Q: What does rev-vdW-DF2 give for TaRu3Si2 (P4/mmm) (remark: doubtful: the average over energy may be far from the value at the Fermi level itself, and can even change the other way)?
A: The electronic DOS in a window of about ±0.4 eV centered on the Fermi energy is 0.533 states/eV per atom.

Task: estimate the rVV10 result for a sheet of Sn2NiF6 (P-3) (2 layers).
Answer: electron affinity χ 4.84 eV